Calculated properties

With TM, we obtain for ScHfRuCo (P4mm) a near-Fermi-level density of states (DOS, window half-width ≈ 0.4 eV) of 0.375 states/eV per atom, a spin polarization near E_F of 30.07 % and a largest local spin magnetic moment μ_spin of 0.792 Bohr magnetons.

Calculations on ZrCuSiAs-type LaZnAsO (P4/nmm) with TASK yield an onset energy of strong light absorption (abs. coeff. 10/μm) of 3.251 eV, an optical reflectivity at a wavelength of 589 nm of 24.87 %, a n at 589 nm of 2.990, an extinction coefficient at 589 nm of 0.002, a n at 193 nm of 1.829 and an extinction coefficient at 193 nm of 2.097.

With GGA-PBEsol, we obtain for TaMnO2F4 (P4/mmm) (periodic 1/1 multilayer) (remark: doubtful: two programs disagree under PBEsol) an extinction coefficient at 589 nm of 0.253.

Calculations on CaSn2Se3 (P-3m1) with LDA yield a ΔH_f of -1.0 eV/atom.

With r2SCAN+rVV10, we obtain for MoTaO4 (P2/m) a largest local spin magnetic moment μ_spin of 2.501 Bohr magnetons.

Calculations on TiCr2 (Fd-3m) with HISS yield a B_0 of 245 GPa. In experiments on TiCr2 (C14, P63/mmc), the bulk modulus is 159 GPa.

Calculations on CdHgS2 (P4/nmm) (periodic 4/4 multilayer) with GGA-PBEsol yield a near-Fermi-level density of states (DOS, window half-width ≈ 0.4 eV) of 0.323 states/eV per atom.

With PET-OMAD-S (machine-learned potential), we obtain for InAg3Sb (Pmmn) a B_0 of 77 GPa.

Calculations on Mo2RuPtSi2 (Pmc21) (periodic 1/1 multilayer) with WC (remark: doubtful: it includes the strain energy of another functional's geometry) yield a ΔH_f of -0.5 eV/atom.

Calculations on HfTiI5Br (Cm) (periodic 1/1 multilayer) with rev-vdW-DF2 (remark: doubtful: the k-mesh, or the interpolation on it, may be too coarse) yield a spin polarization near E_F of 53.88 % and a largest local spin magnetic moment μ_spin of 0.668 Bohr magnetons.

With r2SCAN+rVV10, we obtain for a sheet of CaTlSCl (two layers, parallel, Tl over Cl) an a-axis lattice constant of 4.031 angstrom, a mean nearest-neighbor separation of 2.804 angstrom, a thickness d from the bottommost to the topmost atom of 13.54 angstrom and a distance between the centres of the two layers of 8.726 angstrom.

Calculations on clausthalite (lead selenide) with GGA-PBEsol yield a G_H of 30.30 GPa, a Hill Young's modulus E_H of 76.54 GPa, an elastic stiffness constant C11 of 138.3 GPa, an elastic stiffness constant C12 of 11.52 GPa, an elastic stiffness constant C44 of 17.56 GPa and an isotropic Poisson ratio (VRH) of 0.263. Experimentally, it has a shear modulus of 25.4 GPa, a Young's modulus of 64.3 GPa (polycrystal, resonant ultrasound spectroscopy), a C11 of 117.8 GPa (cubic, single crystal, 298 K), a C12 of 19.3 GPa (rock salt, 298 K), a C44 of 16.42 GPa (rock salt, 195.8 K) and a Poisson's ratio of 0.28.

Calculations on CsRhS2 (R-3m) with GGA-PBEsol yield a m_e* of 0.36 m_e.

With HSE, we obtain for TiRhCu4 (F-43m) an average volume per atom of 13 Å³ per atom.

Calculations on Co4Al4GaGe (P-3m1) (periodic 1/1 multilayer) with rSCAN yield a near-Fermi-level density of states (DOS, window half-width ≈ 0.4 eV) of 0.672 states/eV per atom.

Calculations on IrSnPb (P4/mmm) (periodic 2/2 multilayer) with PET-OMAD-S (machine-learned potential) yield a ΔH_f of -0.1 eV/atom.

Calculations on InS (Pnnm) with PBEsol+D3(BJ) yield a m_e* of 0.33 m_e. When InS (Pnnm) is measured, the electron mass is 0.4 m_e (orthorhombic).

With PET-OMat-S (machine-learned potential), we obtain for VMn2 (I4/mmm) an average volume per atom of 12 Å³ per atom.

With r2SCAN+rVV10, we obtain for PbTlSeBr (R3m) a reciprocal of the direction-averaged inverse hole effective mass of 0.362 m_e.

Calculations on NiSiGe (P4/mmm) (2 + 2 superlattice) with r²SCAN yield an average volume per atom of 14 Å³ per atom.

With HSEsol, we obtain for L12 TiPd3 (Pm-3m) a calculated VBM–CBM gap of 0.0 eV.

Calculations on a sheet of GaAlSeS with r2SCAN+D3(BJ) yield a ΔH_f of -0.8 eV/atom.

With vdW-DF-cx, we obtain for Sc2BiSb (P3m1) (periodic 4/4 multilayer) (remark: doubtful: differences from other cells or methods may come from unequal k-meshes, smearings or other settings) a near-Fermi-level density of states (DOS, window half-width ≈ 0.4 eV) of 0.273 states/eV per atom.

With revTPSS, we obtain for Sr2InSi (Amm2) a near-Fermi-level density of states (DOS, window half-width ≈ 0.4 eV) of 0.432 states/eV per atom.